First-principles data

O3-NaScO$_{2}$ (-2.4% [0001] uniaxial strain) was studied in PBE, where its mean transverse strain ε$_{trans}$ equals 0.297 %.

Zn$_{4}$Ga$_{2}$O$_{7}$ [P6$_{3}$/mmc] (+0.75% [11-20] uniaxial strain) was studied in PBEsol, where its mean transverse strain ε$_{trans}$ equals -0.285 %.

Within PBE, L10 TiGa (-2.4% [001] uniaxial strain) is found to have a mean transverse strain ε$_{trans}$ of 0.857 %.

aluminium nitride (+1% [1-100] uniaxial strain) was studied in PBEsol, where its mean transverse strain ε$_{trans}$ equals -0.254 %.

B5AlN6 [R3] (+2% uniaxial strain along [0001]) was studied in PBE, where its mean transverse strain ε$_{trans}$ equals -0.246 %.

Within r2SCAN, HfOsSi [P-62m] (-1.2% uniaxial strain along [11-20]) is found to have a mean transverse strain ε$_{trans}$ of 0.368 %.

Within PBE, Zn$_{3}$Si$_{2}$GeN$_{6}$ [P31m] (+1.6% [11-20] uniaxial strain) is found to have a mean transverse strain ε$_{trans}$ of -0.387 %.

NiAs-type molybdenum mononitride (-2% [1-100] uniaxial strain) was studied in LDA, where its mean transverse strain ε$_{trans}$ equals 0.506 %.